According to DFT-PBEsol, Sn₂Li₃NaO₆ [P1, #1] has a G_VRH of 29.28 GPa, a VRH Young's modulus of 76.59 GPa, a maximum zone-centre vibrational frequency of the computational cell of 671.9 1/cm, a Poisson's ratio (Voigt–Reuss–Hill average) of 0.308, a longitudinal sound velocity v_l (polycrystalline) of 5.040 km s⁻¹ and a polycrystalline transverse sound velocity of 2.654 km s⁻¹. According to DFT-PBEsol, ordered SnS₁.₇₅Te₀.₂₅ [R3m, #160] has a G_VRH of 24.08 GPa, a VRH Young's modulus of 60.00 GPa, an elastic stiffness constant C11 of 69.24 GPa, an elastic stiffness constant C12 of 21.70 GPa and an elastic stiffness constant C13 of 21.49 GPa. According to PET-OMAD-S (machine-learned potential), PdIrO₂ [R3̄m, #166] has a G_VRH of 49.39 GPa, a VRH Young's modulus of 137.1 GPa, an elastic stiffness constant C11 of 257.9 GPa, an elastic stiffness constant C12 of 132.4 GPa, an elastic stiffness constant C13 of 188.8 GPa and an elastic stiffness constant C33 of 380.1 GPa. According to SevenNet-l3i5 (machine-learned potential), RhNi₃Ta₂ [R3̄m, #166] has a G_VRH of 66.32 GPa, a VRH Young's modulus of 180.9 GPa, an elastic stiffness constant C11 of 360.7 GPa, an elastic stiffness constant C12 of 199.9 GPa, an elastic stiffness constant C13 of 181.3 GPa and an elastic stiffness constant C33 of 227.2 GPa.